DFT results

HSE06 on r2SCAN geometries gives a Zn atom (bonded to 4 O at 1.89 to 2.40 Å) in low-density non-crystalline InGaZnO₄ (mass density 5.53 g/cm³) (sample 8, generated by quenching, no defect introduced) (remark: such values missed their lab check; a learned potential made the glass) an electric quadrupole interaction constant C_Q(⁶⁷Zn) of 41.8 MHz.
binary-encounter-Bethe (BEB) theory on Hartree-Fock orbitals with an ωB97M-V threshold predicts that gaseous InMe(NEtMe) (name: (ethylmethylamido)(methyl)indium) (remark: not checked against measurements) has a maximum total electron ionization cross section σ_max of 17.8 Å² and an electron energy E_max at peak ionization cross section of 74 eV.
r2SCAN+rVV10 predicts that the reaction O-H* + HfCl4 → O-HfCl3* + HCl at a full inhibitor layer of CF3COOH (bound by CF3COOH + OH* → C2O2F3* + H2O; 3.4 per nm²), less one molecule per cell, on a-SiO₂ with a surface OH coverage of 4.1 per nm² (lateral cell area: 1.45 nm²) (remark: not checked against measurements; one patch of a glass that a learned potential made; the slab has a lower form) has a ΔE‡ relative to the separated reactants of -0.36 eV, an activation energy E_a referenced to the adsorbed state of 0.59 eV, a ΔE‡ shift of the TS level by the inhibitor (inhibited − uninhibited, best site on each) of 0.37 eV, an adsorbed-product state energy with respect to the isolated reactants of -0.48 eV and an E(separated products) − E(separated reactants) of -0.43 eV.
LAK on r2SCAN geometries predicts that a Zn atom (neighbours O at 1.84, 1.92 and 1.93 Å; nearest metal Ga at 3.06 Å; 2.03 Å from the defect) at an O vacancy (charge +1; the missing O was bonded to 1 In, 1 Ga and 1 Zn; nearest metals Ga at 1.9 Å, Zn at 2.0 Å, In at 2.9 Å, Ga at 3.1 Å and Ga at 3.2 Å) in a-In–Ga–Zn–O with cation ratio In:Ga:Zn = 1:2:1 (remark: not checked against measurements; a learned potential made the glass; the isotropic part lacks core polarization; this form is never the stable one in HSE06) has an a_iso(⁶⁷Zn) of 30.4 MHz, a zinc-67 principal hyperfine parameter A of smallest magnitude of 22.6 MHz, a principal value of A(⁶⁷Zn) with the second-largest magnitude of 25.3 MHz and a principal ⁶⁷Zn HFCC (largest in magnitude) of 43.2 MHz.
RPBE gives S substituting for Ni at the coincidence interface of Si-terminated NiSi2(111) with Ti-terminated TiN(111) (0.88 nm² of interface per solute atom, surface cell ratio 7:12, relative rotation 10.9°, residual TiN strain -2.8% / -2.8%) (remark: not checked against measurements; an idealized interface, with no sites tried inside the TiN; the solute relaxes over 1 Å off that site) a solute binding energy at the most stable site relative to a substitutional site in bulk NiSi₂, negative if bound of -2.39 eV.
DFT (r2SCAN) gives a Zn atom (neighbours O at 1.93, 1.94, 2.05 and 2.38 Å; nearest metal In at 3.01 Å; 1.83 Å from the defect) at an O vacancy (charge +1; the missing O was bonded to 1 In and 3 Zn; nearest metals Zn at 1.8 Å, In at 2.0 Å, Zn at 2.5 Å, Zn at 2.8 Å and Zn at 3.7 Å) in a-In–Ga–Zn–O with cation ratio In:Ga:Zn = 5:1:6 (remark: a learned potential made the glass; it may ionize in a larger cell; this form is never the stable one in HSE06) a s-channel spin population in the atom's projector augmented-wave sphere of 0.020 electrons, a p spin population ρ_p inside the atom's PAW sphere of 0.026 electrons and an on-site d spin population (PAW sphere) of 0.012 electrons.
r2SCAN+rVV10 gives the band of the rock of GeH3 bonded to Si (mixed with the motion of the slab's own bonds; 4 modes per cell) at the reacting site after the step Ge2H6(g) → GeH3* + GeH3* (at the two atoms of one dimer (bare Si and bare Si)) on otherwise H-terminated Si(001)-2×1 (lateral cell size 2.4 nm²) (remark: not checked against measurements; this method's intensities are noisy on Si and Ge, and weak ones by twofold or more; the product may have lower forms) an infrared intensity per cell for polarization perpendicular to the surface of 1.4 km/mol.
r2SCAN+rVV10 predicts that polar orthorhombic (Pca21) Hf₀.₅Zr₀.₅O₂ with Ce on 6.25% of the cation sites ((001)-oriented film, ε = -2% (biaxial), one Hf₁₅Zr₁₅Ce₂O₆₄ special quasirandom structure, monodomain, x1 along the long cell axis, x3 along P referenced to fluorite) (remark: not checked against measurements) has a substrate-clamped piezoelectric constant d33,f in the out-of-plane direction of -2.44 pm/V.
hybrid DFT (HSE06) gives interstitial Fe in β-Si3N4 [P63/m] (charge -2, spin 1, about Cs symmetry, nucleus: Fe with 4 Si at 2.29 to 2.42 Å and 3 N at 2.37 to 2.45 Å, part of the defect and with the most spin) (remark: transition-metal guests' couplings missed their lab check; the orbital term is left out, and may be large) a ⁵⁷Fe hyperfine principal value of smallest magnitude of 21.7 MHz, a principal value of A(⁵⁷Fe) with the middle absolute value of 21.7 MHz, a largest-magnitude principal component of A(⁵⁷Fe) of 27.8 MHz and a core-polarization contribution to the ⁵⁷Fe isotropic hyperfine coupling constant of -37.6 MHz.
DFT-PBEsol gives a single Ru adatom on a pseudomorphic monolayer Ru film on Rh(111) (remark: the same calculation in r2SCAN+rVV10 missed its lab check on metal adatoms; functionals disagree on its spin; the added element's arrangement is assumed) a ΔE_ads from the free atom (negative = exothermic) of -6.521 eV.
DFT (r2SCAN) predicts that Ag substituting for Al at the (101)[010] symmetric tilt grain boundary in θ-CuAl2 (one solute atom per 0.92 nm²) (remark: not checked against measurements; a lower structure of the clean boundary exists) has a solute binding energy at the most stable site relative to a substitutional site in bulk CuAl₂, negative if bound of -0.26 eV.
DFT-PBEsol predicts that a single Mn adatom at a triangular-microfacet step edge (B step) on the (111) face of Cu (remark: the same calculation in r2SCAN+rVV10 missed its lab check on barriers) has an E_d on the upper terrace (hop mechanism) of 0.030 eV, a barrier to adatom hopping along the ascending step edge, on the lower terrace side of 0.236 eV, an activation energy for hopping down over the step edge, starting at the upper edge of 0.578 eV, an Ehrlich–Schwoebel barrier for hopping (step-descent saddle energy minus terrace saddle energy) of 0.558 eV, a step-down diffusion barrier via atomic exchange, relative to the upper-edge site of 0.159 eV and an E_ES (exchange), descent saddle relative to terrace saddle of 0.138 eV.